r²SCAN+rVV10 gives one Ar atom in low-density amorphous SiO2 (at one cell's bottleneck, in a ring of 8 Si and 8 O atoms, centred 2.74 Å from the nearest atom of the undisturbed glass, closest contact Ar to O 2.90 Å, at the transition state) (remark: the glass is a bond-switching model) a Bader charge of Ar of 0.00 e, a largest displacement of an atom of the glass of 0.16 Å and a strain energy of the glass of 0.05 eV.
scalar-relativistic PBE0 gives an isolated pair of neutral Al and Sr atoms (lowest electronic state found, relative to the separate atoms) (remark: not checked against measurements) an interaction energy (1.1 Å apart) of 75.57 eV, an interaction energy (1.2 Å apart) of 52.52 eV, an interaction energy (1.3 Å apart) of 36.35 eV, an interaction energy (1.4 Å apart) of 25.36 eV, an interaction energy (1.5 Å apart) of 17.93 eV and an interaction energy (1.6 Å apart) of 12.88 eV.
ωB97M-V//ωB97X-D3(BJ) predicts that the gas-phase dissociation SnCl2(C2H4)⁺ → SnCl2 + C2H4⁺ (remark: not checked against measurements) has a dissociation energy at 0 K of 1.62 eV.
HSE06 predicts that Si replacing Hf adjacent to N in an interstitial position in monoclinic hafnia (P2_1/c) (charge 0, spin 1/2, about C1 symmetry, nucleus: Hf with 6 O at 2.03 to 2.21 Å and 1 N at 2.32 Å, 2.32 Å from the atom with the most spin) (remark: this charge is never the stable one; the isotropic part lacks core polarization) has a principal ¹⁷⁷Hf hyperfine value (smallest in size) of -11.2 MHz, a principal ¹⁷⁷Hf hyperfine value (middle in size) of -13.1 MHz and a principal ¹⁷⁷Hf hyperfine value (largest in size) of -15.3 MHz.